DFT results

formula	space group	system	theory	remark	result
triclinic WSb<sub>2</sub>O<sub>6</sub>	No. 2	Nb atom occupying a W lattice site (Nb<sub>W</sub>), 2i site at (0.27, 0.77, -0.0), under the growth conditions most favorable for the defect	r2SCAN with HSE06 band edges	further charges may be stable	formation energy in the 0 charge state with the Fermi level at the valence band maximum 1.44 eV; formation energy in the -1 charge state with the Fermi level at the valence band maximum 1.97 eV
Mg6GeO8	Fm-3m	Sb on Ge's site, in the growth that favours it most	r2SCAN with HSE06 band edges	-	formation energy in the +1 charge state with the Fermi level at the valence band maximum -2.74 eV; formation energy in the -1 charge state with the Fermi level at the valence band maximum 8.07 eV
distorted-rutile NbO<sub>2</sub>	No. 88	Nb monovacancy (V<sub>Nb</sub>), 16f (0.13, 0.38, 0.22), growth conditions giving the lowest defect formation energy	r2SCAN with HSE06 band edges	further charges may be stable; The perfect crystal gains by a distortion that a defect or a carrier set off in another calculation, so it is probably unstable at 0 K, and these numbers are for the undistorted form	formation energy in the +3 charge state with the Fermi level at the valence band maximum -1.53 eV; formation energy in the +1 charge state with the Fermi level at the valence band maximum 0.54 eV
monoclinic HfO<sub>2</sub>	-	Sn atom occupying a Hf lattice site (Sn<sub>Hf</sub>), under the most favorable growth conditions for the defect	r2SCAN with HSE06 band edges	further charges may be stable	formation energy in the 0 charge state with the Fermi level at the valence band maximum 0.54 eV; formation energy in the -1 charge state with the Fermi level at the valence band maximum 5.23 eV; formation energy in the -2 charge state with the Fermi level at the valence band maximum 9.51 eV
tetragonal AgIn<sub>3</sub>P<sub>2</sub>Se<sub>2</sub>	No. 115	Gd atom occupying an Ag lattice site (Gd<sub>Ag</sub>), under the most favorable growth conditions for the defect	r2SCAN+rVV10 with HSE06 band edges	further charges may be stable	formation energy in the +2 charge state with the Fermi level at the valence band maximum 0.28 eV; formation energy in the +1 charge state with the Fermi level at the valence band maximum 1.18 eV; formation energy in the 0 charge state with the Fermi level at the valence band maximum 2.11 eV
rhombohedral HgCd<sub>2</sub>O<sub>3</sub>	No. 166	Hg interstitial (Hg<sub>i</sub>), in equilibrium with the competing phases the host would decompose into	r2SCAN with HSE06 band edges	further charges may be stable	formation energy in the +2 charge state with the Fermi level at the valence band maximum 0.61 eV; formation energy in the +1 charge state with the Fermi level at the valence band maximum 1.85 eV
Rb2ThF6	P-62m	interstitial Rb, in the growth that favours it most	r2SCAN with HSE06 band edges	further charges may be stable	formation energy in the 0 charge state with the Fermi level at the valence band maximum 1.74 eV
orthorhombic BaCO<sub>3</sub>	No. 59	Na atom occupying a Ba lattice site (Na<sub>Ba</sub>), under the most favorable growth conditions for the defect	r2SCAN with HSE06 band edges	further charges may be stable	formation energy in the 0 charge state with the Fermi level at the valence band maximum 1.25 eV
tetragonal BaSm<sub>2</sub>PtO<sub>5</sub>	No. 127	La atom occupying a Ba lattice site (La<sub>Ba</sub>), under the most favorable growth conditions for the defect	r2SCAN with HSE06 band edges	further charges may be stable	formation energy in the +1 charge state with the Fermi level at the valence band maximum -0.27 eV; formation energy in the -1 charge state with the Fermi level at the valence band maximum 5.62 eV
tetragonal zircon BiVO<sub>4</sub>	No. 141	Mo atom occupying a vanadium lattice site (Mo<sub>V</sub>), under the most favorable growth conditions for the defect	r2SCAN with HSE06 band edges	further charges may be stable	formation energy in the +1 charge state with the Fermi level at the valence band maximum -2.34 eV; formation energy in the 0 charge state with the Fermi level at the valence band maximum 0.75 eV
orthorhombic ordered Mg<sub>0.25</sub>Cd<sub>0.75</sub>Te	No. 38	Cd interstitial (Cd<sub>i</sub>), under the most favorable growth conditions for the defect	r2SCAN+rVV10 with HSE06 band edges	further charges may be stable	formation energy in the +2 charge state with the Fermi level at the valence band maximum -0.97 eV; formation energy in the +1 charge state with the Fermi level at the valence band maximum 0.64 eV; formation energy in the 0 charge state with the Fermi level at the valence band maximum 1.99 eV
orthorhombic BaSbO<sub>2</sub>Cl	No. 63	antisite Sb on the Ba sublattice (Sb<sub>Ba</sub>), under the most favorable growth conditions for the defect	r2SCAN with HSE06 band edges	further charges may be stable	formation energy in the +1 charge state with the Fermi level at the valence band maximum -1.12 eV; formation energy in the 0 charge state with the Fermi level at the valence band maximum 1.82 eV
tetragonal SrAgSF	No. 129	Cl atom occupying a S lattice site (Cl<sub>S</sub>), under the most favorable growth conditions for the defect	r2SCAN with HSE06 band edges	further charges may be stable; The perfect crystal gains by a distortion that a defect or a carrier set off in another calculation, so it is probably unstable at 0 K, and these numbers are for the undistorted form	formation energy in the +1 charge state with the Fermi level at the valence band maximum -0.16 eV
AgAlO2	Pna21	Mn on Al's site, in equilibrium with the phases into which the crystal would decompose	r2SCAN with HSE06 band edges	further charges may be stable	formation energy in the +2 charge state with the Fermi level at the valence band maximum -0.32 eV; formation energy in the +1 charge state with the Fermi level at the valence band maximum 0.42 eV
monoclinic Al<sub>4</sub>TiO<sub>8</sub>	No. 12	Si atom occupying an Al lattice site (Si<sub>Al</sub>), 4i site at (0.46, 0, 0.29), under the growth conditions most favorable for the defect	r2SCAN with HSE06 band edges	further charges may be stable; Its formation energy is below zero at every Fermi level, so either the crystal takes up this defect in bulk, or a competing phase that would limit it isn't listed	formation energy in the 0 charge state with the Fermi level at the valence band maximum -0.29 eV
GaAl3P4	P-43m	Ce on Ga's site, in the growth that favours it most	r2SCAN with HSE06 band edges	further charges may be stable	formation energy in the +1 charge state with the Fermi level at the valence band maximum 2.11 eV; formation energy in the 0 charge state with the Fermi level at the valence band maximum 2.69 eV; formation energy in the -1 charge state with the Fermi level at the valence band maximum 5.32 eV
monoclinic Hf<sub>3</sub>SnO<sub>8</sub>	No. 3	F atom occupying an O lattice site (F<sub>O</sub>), 2e site at (0.28, 0.21, 0.82), most favorable growth conditions for the defect	r2SCAN with HSE06 band edges	-	formation energy in the 0 charge state with the Fermi level at the valence band maximum 1.76 eV
hexagonal Sr<sub>3</sub>Ta<sub>6</sub>Si<sub>4</sub>O<sub>26</sub>	No. 189	Fe atom occupying a Ta lattice site (Fe<sub>Ta</sub>), under the most favorable growth conditions for the defect	r2SCAN with HSE06 band edges	further charges may be stable	formation energy in the +3 charge state with the Fermi level at the valence band maximum 0.35 eV; formation energy in the +2 charge state with the Fermi level at the valence band maximum 0.20 eV; formation energy in the +1 charge state with the Fermi level at the valence band maximum 1.26 eV
trigonal Y<sub>2</sub>ScN<sub>3</sub>	No. 164	O atom occupying a N lattice site (O<sub>N</sub>), Wyckoff site 1b, x = 0, y = 0, z = 0.5, growth conditions minimizing the defect formation energy	r2SCAN with HSE06 band edges	further charges may be stable; Its formation energy is below zero at every Fermi level, so either the crystal takes up this defect in bulk, or a competing phase that would limit it isn't listed	formation energy in the +1 charge state with the Fermi level at the valence band maximum -1.59 eV; formation energy in the 0 charge state with the Fermi level at the valence band maximum -0.60 eV
CaZrGeO5	P-1	Al on Ge's site, in the growth that favours it most	r2SCAN with HSE06 band edges	-	formation energy in the 0 charge state with the Fermi level at the valence band maximum 2.31 eV; formation energy in the -1 charge state with the Fermi level at the valence band maximum 3.62 eV
cubic Mg<sub>2</sub>SiO<sub>4</sub>	No. 227	F atom occupying an O lattice site (F<sub>O</sub>), under the most favorable growth conditions for the defect	r2SCAN with HSE06 band edges	-	formation energy in the +1 charge state with the Fermi level at the valence band maximum -2.67 eV; formation energy in the -1 charge state with the Fermi level at the valence band maximum 8.65 eV
monoclinic Ca<sub>4</sub>SiN<sub>4</sub>	No. 14	Si interstitial (Si<sub>i</sub>), under the most favorable growth conditions for the defect	r2SCAN with HSE06 band edges	further charges may be stable	formation energy in the +4 charge state with the Fermi level at the valence band maximum -1.04 eV; formation energy in the +3 charge state with the Fermi level at the valence band maximum -0.65 eV; formation energy in the +2 charge state with the Fermi level at the valence band maximum 0.72 eV
triclinic Bi<sub>7</sub>Nb<sub>3</sub>O<sub>18</sub>	No. 1	antisite Nb on the Bi sublattice (Nb<sub>Bi</sub>), Wyckoff site 1a, (x, y, z) = (0.62, 0.8, 0.62), atomic chemical potentials minimizing the defect formation energy	r2SCAN with HSE06 band edges	further charges may be stable	formation energy in the +2 charge state with the Fermi level at the valence band maximum -3.12 eV
MgCd3O4	Pmmm	Mg on Cd's site, site 2t at 0.5 0.5 0.24, in the growth that favours it most	r2SCAN with HSE06 band edges	-	formation energy in the 0 charge state with the Fermi level at the valence band maximum 0.12 eV
BaAgP3O9	P212121	N on O's site, site 4a at 0.08 0.4 0.77, in the growth that favours it most	r2SCAN with HSE06 band edges	further charges may be stable	formation energy in the 0 charge state with the Fermi level at the valence band maximum 2.40 eV
PbTi3O7	P21/m	interstitial Pb, in the growth that favours it most	r2SCAN with HSE06 band edges	further charges may be stable	formation energy in the +4 charge state with the Fermi level at the valence band maximum -3.25 eV; formation energy in the +2 charge state with the Fermi level at the valence band maximum -1.08 eV
triclinic Ag<sub>2</sub>VO<sub>2</sub>(AsO<sub>4</sub>)	No. 2	O monovacancy (v<sub>O</sub>), 2i site at (0.4, 0.62, 0.31), under the growth conditions most favorable for the defect	r2SCAN with HSE06 band edges	further charges may be stable	formation energy in the +2 charge state with the Fermi level at the valence band maximum -1.36 eV; formation energy in the 0 charge state with the Fermi level at the valence band maximum 0.70 eV
α-YSF	No. 129	N atom occupying a S lattice site (N<sub>S</sub>), under the most favorable growth conditions for the defect	r2SCAN with HSE06 band edges	-	formation energy in the +2 charge state with the Fermi level at the valence band maximum 1.05 eV
HfW2O8	P213	V on Hf's site, in the growth that favours it most	r2SCAN with HSE06 band edges	-	formation energy in the +1 charge state with the Fermi level at the valence band maximum -1.48 eV; formation energy in the 0 charge state with the Fermi level at the valence band maximum 0.90 eV; formation energy in the -1 charge state with the Fermi level at the valence band maximum 4.14 eV; formation energy in the -2 charge state with the Fermi level at the valence band maximum 8.79 eV
tetragonal YNbO4	I41/a	Nb vacancy, in the growth that favours it most	r2SCAN with HSE06 band edges	-	formation energy in the +2 charge state with the Fermi level at the valence band maximum 2.33 eV; formation energy in the +1 charge state with the Fermi level at the valence band maximum 3.89 eV; formation energy in the 0 charge state with the Fermi level at the valence band maximum 5.77 eV; formation energy in the -1 charge state with the Fermi level at the valence band maximum 7.84 eV; formation energy in the -2 charge state with the Fermi level at the valence band maximum 10.17 eV
rhombohedral BaZrO<sub>3</sub>	No. 167	Zr interstitial (Zr<sub>i</sub>), under the most favorable growth conditions for the defect	r2SCAN with HSE06 band edges	-	formation energy in the +4 charge state with the Fermi level at the valence band maximum -9.11 eV; formation energy in the +2 charge state with the Fermi level at the valence band maximum -1.34 eV; formation energy in the +1 charge state with the Fermi level at the valence band maximum 2.57 eV
V2O5	Cc	F on O's site, site 4a at 0.39 0.24 0.61, in the growth that favours it most	r2SCAN with HSE06 band edges	further charges may be stable	formation energy in the 0 charge state with the Fermi level at the valence band maximum 0.44 eV